Calculated properties

## (101) surface of α-cristobalite SiO2 with 4.9 Q³ silanols/nm², band of the O-H stretch of weakly hydrogen-bonded OH bonded to Si (the higher in wavenumber of 2 such; one mode per cell) at the reacting site after the step Hf-O-H* + HfCl4 → Hf-O-HfCl3* + HCl (earlier: HfCl4 binds at O-H and loses Cl as HCl, then H2O replaces the grafted group's Cl with OH, releasing HCl (three times)), 1.6 nm² supercell
r²SCAN+rVV10 results
remark: not checked against measurements; the product may have lower forms
integrated IR absorption intensity per cell, polarised along the surface normal: 160 km/mol

## (110)-oriented silicon with hydrogen surface termination outside the reaction site, band of the torsion of SiH bonded to Ge (mixed with the bend of H bonded to two Si; one mode per cell) at the reacting site after the step SiH2Cl* → SiH* + HCl(g) (at two bonded surface atoms (Ge-SiH2Cl and Ge-H)), 1.3 nm² supercell
rev-vdW-DF2 results
remark: not checked against measurements; the product may have lower forms
integrated IR absorption intensity per cell, polarised along the surface normal: 2.4 km/mol

## β-Si3N4(0001) with surface densities of 6.0 nm⁻² for NH2 and 6.0 nm⁻² for NH, band of the Hf-N stretch of N bonded to two C and Hf (mixed with the torsion of CH3 bonded to N; one mode per cell) at the reacting site after the step N-H* + HfCp(NMe2)3 → N-Hf(C5H5)(NMe2)2* + HNMe2, 1.5 nm² supercell
rev-vdW-DF2 results
remark: not checked against measurements; the product may have lower forms; less sure, as it couples to atoms that were held
integrated IR absorption intensity per cell, polarised along the surface normal: 0.2 km/mol